First-principles data

NbC (#225), interstitial nitrogen, at 1 bar N$_2$, assuming no compound formation
functional: r2SCAN+rVV10 on rescaled r2SCAN geometries
remark: not checked against measurements; the defect's cell may have distorted, which slightly raises its energy
log₁₀ solubility of N (N/host atomic ratio) at 100 °C: -51.8
log₁₀ solubility of N (N/host atomic ratio) at 400 °C: -30.1
log₁₀ solubility of N (N/host atomic ratio) at 800 °C: -20.0

WSi2 (I4/mmm), interstitial N, under 1 bar of N2, if no compound forms
functional: r2SCAN+rVV10 on rescaled r2SCAN geometries
remark: not checked against measurements
log₁₀ solubility of N (N/host atomic ratio) at 100 °C: -46.9
log₁₀ solubility of N (N/host atomic ratio) at 400 °C: -28.0
log₁₀ solubility of N (N/host atomic ratio) at 800 °C: -19.2

RuTi (Pm-3m), interstitial N, under 1 bar each of NH3 and H2, if no compound forms
functional: r2SCAN+rVV10 on rescaled r2SCAN geometries
remark: not checked against measurements; beyond the dilute limit, so only a formal value
log₁₀ solubility of N (N/host atomic ratio) at 400 °C: -1.4
log₁₀ solubility of N (N/host atomic ratio) at 800 °C: -0.1